{"formula": "Ba2CN2Cl2", "sg": "C2/m", "xc": "MACE-MPA-0 (machine-learned potential)", "isotropic shear modulus μ (Hill approximation) [GPa]": 9.49, "modulus of elasticity (Hill average) [GPa]": 26.21, "Poisson's ratio (Voigt–Reuss–Hill average)": 0.380, "longitudinal acoustic velocity (polycrystalline average) [km/s]": 3.694, "transverse sound velocity v_t of the polycrystalline aggregate [km/s]": 1.624, "Θ_D (elastic) [K]": 185.7}
{"formula": "Co₆Ge₆V", "sg": "P6/mmm", "xc": "GGA-PBEsol", "total magnetic moment per atom [μB/atom]": 0.09}
{"formula": "lead(IV) sulfide", "sg": "P6₃mc", "xc": "r2SCAN+rVV10", "elastic stiffness coefficient c33 [GPa]": 29.21, "elastic stiffness coefficient c44 [GPa]": 9.79, "Poisson's ratio (Voigt–Reuss–Hill average)": 0.283}
{"formula": "SeTe₂Zn₃", "sg": "C222", "case": "+0.75% biaxial strain in the (001) plane", "xc": "HSE06 hybrid DFT", "electron band mass [m₀]": 0.09}